Calculated properties

Formula  Space group  System  Theory  Remark  Solute–vacancy binding energy (positive = attractive) [eV]
hexagonal niobium nitride (NbN)  P$\bar{6}$m2, hexagonal  vacancy-mediated silicon diffusion, substitutional on the Nb site, paired with V_Nb  PBEsol on r2SCAN geometries  not checked against measurements  1.12